First-principles data

When gaseous Sc(hmds)3 (hmds: bis(trimethylsilyl)amido) is calculated with PBE0-D3(BJ), the molecular dipole is 2.53 D, the ε_HOMO is -6.55 eV, the calculated HOMO-LUMO separation is 5.71 eV, the E_ZPVE is 1803.7 kJ mol⁻¹, the standard absolute molar entropy, 298 K is 1121 J/(mol K) and the harmonic wavenumber of the most intense infrared absorption is 990 cm-1. When the reaction MoO2Br2 → MoO2Br* + Br* at a full inhibitor layer of acetylacetone (enol) (bound by Hacac → C5H7O2* + ½ H2; 3.4 per nm²) on bare TiN(100) slab (1.78 nm² cell, gas at 10 Pa) is calculated with transition-state theory on r2SCAN+rVV10 (remark: not checked against measurements; from a constrained structure, not a true saddle; its electronic state is in doubt; the adsorbed precursor is ionized, so this holds only at about one per cell; the product can fall back, so it assumes a further step that takes 1 s; with estimated vibrations), the log10 of the site-normalised net rate (s⁻¹) at 250 °C, parallel reactions not considered is -7.1, the log10 of the site-normalised net rate (s⁻¹) at 400 °C, parallel reactions not considered is -8.7 and the log10 of the site-normalised net rate (s⁻¹) at 550 °C, parallel reactions not considered is -9.6. We ran DFT-r2SCAN on an In atom (neighbours O at 2.05, 2.07, 2.10, 2.21 and 2.23 Å; nearest metal Ga at 2.91 Å; 3.51 Å from the defect) at interstitial H (charge 0; as H on metal; nearest metals Zn at 1.6 Å, In at 2.1 Å, Zn at 3.2 Å, In at 3.5 Å and Ga at 3.6 Å) in InGaZnO4 (amorphous, low density, 4.75 g/cm³) (remark: a learned potential made the glass; the structure isn't a minimum in HSE06; this method's Ga and In couplings were 30 to 70% too small in two measured radicals; the isotropic part lacks core polarization; this form is never the stable one in HSE06) and found that its ¹¹⁵In isotropic hyperfine coupling constant is -40.8 MHz, its principal hyperfine parameter A_ii of ¹¹⁵In (smallest in magnitude) is -39.7 MHz, its second-strongest principal hyperfine coupling to the indium-115 nucleus is -40.3 MHz and its principal ¹¹⁵In hyperfine coupling constant of greatest magnitude is -42.4 MHz. We ran rev-vdW-DF2 on the surface reaction SiCH3* + H* → CH4* + Si* on the Ir(111) surface (remark: this method missed its lab check) and found that its E_act vs. separately adsorbed reactants is 2.16 eV. We ran LAK on r2SCAN geometries on an O atom (bonded to 2 In and 1 Ga; 3.45 Å from the defect) at interstitial H (charge -1; as a hydroxyl; nearest metals Zn at 2.5 Å, In at 2.7 Å, In at 2.7 Å, In at 2.9 Å and Ga at 3.1 Å) in In-Ga-Zn oxide (amorphous, 4:2:3 metal atomic ratio) (remark: such values missed their lab check; a learned potential made the glass; it may ionize in a larger cell; metals trap two of the electrons, and in HSE06 such forms are almost never as stable as charge +1) and found that its ¹⁷O quadrupolar coupling constant C_Q is 4.58 MHz. We ran rev-vdW-DF2//r2SCAN+rVV10 on the reaction Zr(CO)2* + 4 F* → Zr vacancy + ZrF4(CO)2(g) at a top Zr atom (originally bonded to 6 F) on β-ZrF4(100) surface (1.54 nm² cell) (remark: not checked against measurements) and found that its ΔE_des of the etch product is 2.68 eV. When Ni8Bi8SI (space group P4) (r2SCAN structure) is calculated with r2SCAN with spin–orbit coupling + Boltzmann transport with a constant relaxation time (remark: the same calculation in r2SCAN missed its lab check on Hall coefficients for a constant mean free path; a component's sign depends on the scattering that is assumed; so anisotropic that a polycrystal's value can lie far from the mean), the weak-field ordinary Hall coefficient at 295 K with the magnetic field along the a axis is -3.30 ×10⁻¹⁰ m³/C, the weak-field ordinary Hall constant at 295 K for a c-axis field (positive if hole-like) is -24.0 ×10⁻¹⁰ m³/C and the ordinary ⟨R_H⟩ (295 K, B → 0, orientation average) is -10.2 ×10⁻¹⁰ m³/C. When the etch step (*O)Si(OH)3 + H2O(g) → *OH + Si(OH)4(g) (H2O breaking the last Si-O back bond; once the site has reacted with 1 H2O) on amorphous SiO2 surface with an OH density of 4.1 nm⁻² (at a site where one Si atom starts bonded to O at 1.61, O at 1.62, O at 1.63, O at 1.64 Å, 1.45 nm² cell) is calculated with RPBE//r2SCAN+rVV10 (remark: not checked against measurements; one patch of a glass that a learned potential made; one site of one small amorphous model; the surface is metastable, as it has a lower form), the binding energy of the reactant on the surface before reaction (negative if bound) is -0.35 eV, the reaction energy at infinite separation of both reactants and products is -0.17 eV, the E_rxn at the best site found, isolated reactants to isolated products is -0.26 eV, the energy of reaction from the isolated reactants to the adsorbed products, without desorption is -0.37 eV and the desorption energy of the volatile product is 0.20 eV. When gaseous SnH(NH2)3 (name: triamidohydridotin) is calculated with ωB97M-V//ωB97X-D3(BJ) (remark: not checked against measurements), the VIE is 9.17 eV and the adiabatic ionisation energy is 8.45 eV. When Er-doped monoclinic HfO2 (P21/c) with Er on 18.8% of cation sites and charge-compensating vacancies on 4.69% of O sites (stress-free, one quasi-random Hf26Er6O61 cell) is calculated with r2SCAN+rVV10, the monoclinic angle β is 98.7 deg and the V/N_cation is 35.19 Å3. When the reaction Ru(chd)(CO)3 → RuC9H8O3(NH2)* (in which the surface's Si-N bond parts, with what it took from the surface in brackets; Ru(chd)(CO)3 = tricarbonyl(1,3-cyclohexadiene)ruthenium) at a full inhibitor layer of butanal (bound by butanal → C4H8O*; 0.9 per nm²) on amorphous Si3N4 with surface densities of 4.3 NH2 and 4.3 NH per nm² (1.16 nm² cell, gas at 10 Pa) is calculated with transition-state theory on optB88-vdW//r2SCAN+rVV10 (remark: not checked against measurements; its edge-sharing tetrahedra may be unusually reactive; one patch of a glass that a learned potential made; the product can fall back, so it assumes a further step that takes 1 s; the slab has a lower form; with estimated vibrations), the log10 of the site-normalised net rate (s⁻¹) at 150 °C, parallel reactions not considered is -16.1, the log10 of the site-normalised net rate (s⁻¹) at 250 °C, parallel reactions not considered is -16.1 and the log10 of the site-normalised net rate (s⁻¹) at 350 °C, parallel reactions not considered is -16.1. When 4H-LaAlO3 (stress-free) is calculated with HSE06 on r2SCAN+rVV10 geometries (remark: not checked against measurements; the 4H hexagonal cell's phonons weren't tested), the relative energy (perovskite = 0) is 368.4 meV per formula unit. We ran rev-vdW-DF2 on the reaction Al(Me-amd)* → Al* + Me-amd* on Al/Ni-terminated NiAl(110) (Me-amd: N,N'-dimethylacetamidinate) (remark: this method missed its lab check; the saddle has no imaginary mode on a rigid slab; DFT didn't follow the whole path) and found that its reaction barrier measured from the adsorbed reactant is 1.22 eV. When an O atom (bonded to 2 In and 2 Zn; 3.06 Å from the defect) at an O vacancy (charge 0; the missing O was bonded to 1 In, 1 Ga and 1 Zn; nearest metals Zn at 1.5 Å, Ga at 1.7 Å, In at 2.7 Å, Zn at 3.2 Å and Zn at 3.4 Å) in In-Ga-Zn oxide (amorphous, 5:1:6 metal atomic ratio) is calculated with HSE06 on r2SCAN geometries (remark: such values missed their lab check; a learned potential made the glass; it may ionize in a larger cell), the ¹⁷O quadrupolar coupling constant C_Q is 2.72 MHz. We ran r2SCAN+rVV10 on a t-Hf0.5Zr0.5O2 (110) slab in vacuum (P42/nmc, 6 cation layers) (indexed on a 3.6 × 3.6 × 5.2 Å cell, Hf and Zr in alternate planes, with 1 HF taken up on each face per 26 Å² cell) (remark: not checked against measurements; it may have no barrier to the lower form; sensitive to the arrangement of H; only metastable; the k-mesh can miss a band edge) and found that its E_ea relative to the bulk conduction-band edge (mean of both sides) is 3.31 eV. When rutile-type TiO2 with 1 Hf substituted for Ti per 8 formula units ((110) film clamped to the lattice of MoO2, space group Cm, the ideal rutile cell's axes a ≤ b) is calculated with DFT (LDA) (remark: not checked against measurements; for one orientation of the dopants; the cell is polar, so this may be a frozen ferroelectric's response; undoped rutile TiO2 comes out much too soft; includes local shifts around the defects), the ionic polarisation using formal charges is 5.3 μC/cm2. When H loss from Mo(N(CH3)2)4* to give Mo(CH3NCH2)(N(CH3)2)3* and H* on Mo(110) in the presence of 4.6 O adatoms per nm² (1.75 nm² cell) is calculated with optB88-vdW//rev-vdW-DF2 (remark: the same calculation in rev-vdW-DF2 missed its lab check on clean surfaces' barriers), the reaction barrier measured from the adsorbed reactant is 0.53 eV, the apparent activation barrier, referenced to the gas-phase reactant is -3.06 eV and the transition-state destabilization relative to the clean surface, both energies referenced to the gas (positive = less stable) is 0.47 eV. When a pair of neutral Ne and Ba atoms in vacuum (lowest electronic state found, classical scattering by the repulsive part of the potential, Ba striking Ne at rest, by laboratory energy) is calculated with scalar-relativistic r2SCAN (remark: not checked against measurements; the basis may hold a barely bound electron too tightly), the nuclear stopping cross section at 23416 eV is 2610 eV Å². When the gas-phase dissociation GaMe3(PMe3) → GaMe3 + PMe3 is calculated with ωB97M-V//ωB97X-D3(BJ) (remark: not checked against measurements), the bond dissociation energy at 0 K is 0.71 eV. We ran ωB97M-V/SMD//B3LYP-D4 on the reaction H2O2 + GeF(OH)3 → HF + Ge(OH)3(OOH) in aqueous solution (undissociated molecules at 1 mol/L in pure water, no explicit solvent) (remark: checked against only a few measurements; the continuum hydrates HF too weakly) and found that its reaction free energy at 25 °C is 43.3 kJ mol⁻¹ and its electronic energy difference ΔE_el (products minus reactants) is 40.0 kJ mol⁻¹. We ran ωB97X-D3(BJ) on gaseous HfCl3(SMe)⁺ (doublet, cation of: trichloro(methanethiolato)hafnium) and found that its Hirshfeld charge of the hafnium atom is 0.74 e, its per-atom Cl Hirshfeld charge is -0.08 e, its Hirshfeld charge on the methanethiolato ligand is 0.50 e, its net Hirshfeld spin population at the Hf site is 0.03, its integrated spin density on each Cl atom (Hirshfeld partitioning) is 0.02 and its Hirshfeld spin population on the methanethiolato ligand is 0.94. When the gas-phase reaction NiCp(NO) → Ni(NO) + Cp is calculated with rev-vdW-DF2//PBE0-D3(BJ) (remark: not checked against measurements), the reaction enthalpy Δ_rH at T = 298 K is 423.8 kJ mol⁻¹. When the reaction Si(CH3)3(N(C(CH3)(NCH(CH3)2))(CH(CH3)2))* → Si(CH3)2(N(C(CH3)(NCH(CH3)2))(CH(CH3)2))* + CH3* on Cu(111) is calculated with rev-vdW-DF2 (remark: this method missed its lab check; the surface itself rearranges), the reaction barrier measured from the adsorbed reactant is 2.12 eV and the apparent activation barrier, referenced to the gas-phase reactant is 1.28 eV. When an O vacancy with added F near the interface of amorphous SiO2 on amorphous InGaZnO4 (model 2) (5.7 Å into the amorphous SiO2 from interface 2) is calculated with TASK (remark: one site in one model; one charge is only metastable; the same calculation in HSE06 missed its lab check), the thermodynamic transition level ε(+1/0) relative to the valence band maximum of amorphous InGaZnO4 is 3.45 eV, the thermodynamic transition level ε(+1/-1) relative to the valence band maximum of amorphous InGaZnO4 is 3.24 eV and the thermodynamic transition level ε(0/-1) relative to the valence band maximum of amorphous InGaZnO4 is 3.03 eV. We ran r2SCAN ΔSCF on an O atom (neighbours Ga at 1.92 Å (which has 3 O), In at 2.15 Å (5 O), In at 2.23 Å (6 O), In at 2.39 Å (6 O); 3.2 Å from the defect) at an O vacancy (charge 0; the missing O was bonded to 1 In, 1 Ga and 1 Zn; nearest metals Ga at 1.5 Å, In at 1.9 Å, Zn at 2.5 Å, Ga at 3.4 Å and Zn at 3.5 Å) in In-Ga-Zn oxide (amorphous, 2:1:1 metal atomic ratio) (remark: not checked against measurements; a learned potential made the glass) and found that its ΔBE(O 1s) relative to the O mean in the defect-free film is -0.48 eV. We ran DFT-HSE06 on wurtzite Al0.75Sc0.25N with Gd on 8.33% of the cation sites (stress-free, one quasi-random Al32Sc12Gd4N48 cell, single domain) (remark: not checked against measurements) and found that its piezoelectric stress constant e33 is 2.32 C m⁻², its piezoelectric stress constant e31 is -0.70 C m⁻², its piezoelectric stress constant e15 is -0.31 C m⁻² and its thin-film piezoelectric stress constant e31,f (clamped) is -2.01 C m⁻². We ran HSE06 (partly with r2SCAN force constants) + T-matrix and Boltzmann transport on Cd on Si's site in 4H-SiC (space group P63mc) (4H polytype, hexagonal (h) Si site, charge -2, no free-carrier scattering, 1e20 defects/cm³, averaged over directions) (remark: the same calculation in r2SCAN missed its lab check on dopants that give free carriers; the defect's scattering is probably a little low; from a small supercell, whose images affect the defect strongly) and found that its lattice thermal conductivity κ_L at 300 K including only the force-constant perturbation of the defect is 302 W/(m·K). We ran PBEsol on r2SCAN geometries on the intrinsic stacking fault on (111) in CdTe (space group F-43m) and found that its electron potential energy discontinuity at the fault, positive if higher on the cation-face side is 0.009 eV. We ran LAK on LaNi2AsN (space group Cmcm) (r2SCAN structure, axes a < c < b) and found that its ballistic conductance per unit area across the (111) plane is 0.542 ×10¹⁵ S/m². We ran RPBE on rescaled r2SCAN geometries on an unsupported (111) film with a thickness of 0.62 nm, made of nickel disilicide (space group Fm-3m) (6 atomic layers, both faces Si-terminated and cut 0.78 Å above the next Ni layer, with 8 H atoms/nm² adsorbed in an ordered layer on the top face, 300 K, current along [1-21]) (remark: not checked against measurements; for the clean film: a slightly lower magnetic state may exist) and found that its ballistic conductance ratio G/G_clean (same crystallographic direction) is 0.824. We ran r2SCAN+rVV10 on the reaction Zr* + THF(g) → Zr(THF)* at a top Zr atom (originally bonded to 6 F) on β-ZrF4(100) surface (1.54 nm² cell) (remark: not checked against measurements) and found that its ligand uptake energy (negative = exothermic) is -1.66 eV. We ran transition-state theory on r2SCAN+rVV10 on the reaction Si-O + H2 → Si-H + H-O of one molecule with one Si-O bond in amorphous HfSiO4 (at one 1.6 Å bond picked for a low product, with the attacked Si bonded to 4 O, and the leaving O to 2 Si at an angle of 130° to the bond) (remark: not checked against measurements; a learned potential made the glass; the search is unsure in glasses with a metal; the attacked bond doesn't fully break; no tunnelling or back reaction) and found that its log₁₀ k (k in s⁻¹, from the reactant complex, 400 °C) is -0.1, its reaction rate per bond at 400 °C in equilibrium with a gas reservoir at 1 bar (log10 of the value in s⁻¹) is -5.8, its log₁₀ k (k in s⁻¹, from the reactant complex, 900 °C) is 5.1 and its reaction rate per bond at 900 °C in equilibrium with a gas reservoir at 1 bar (log10 of the value in s⁻¹) is -0.4.